DFT results

CaPt(CN)4 [I4/m] | r2SCAN+rVV10 | formation energy -0.16 eV/atom
V3(PO4)2 [Pca21] | r2SCAN+U | K_0 109 GPa
AgZnBeAlTe4 [P222] | HSE06 hybrid DFT | calculated E_g 1.78 eV
LiMgOF [P4/nmm] | HSE06 hybrid DFT | calculated E_g 7.15 eV
tetragonal NaRh5P3 [P4/nmm], point defect He_i | r2SCAN meta-GGA | single-atom helium binding energy in the host -0.64 eV | ΔV on adding one He atom 5.7 Å3 | change in the cell's net magnetic moment due to a single helium interstitial 0.00 μB
orthorhombic CaY2O4 [Pnma] | r2SCAN meta-GGA | crystal density 4.82 g/cm³ | cohesive energy (E_coh) 6.72 eV/atom
Ba2HfZrO6 [Fm-3m] | r2SCAN meta-GGA | elastic shear modulus 105 GPa | elastic modulus (E) 260 GPa
half-Heusler TiPtGe [F-43m] | r2SCAN meta-GGA | net spin moment 0.00 Bohr magnetons per atom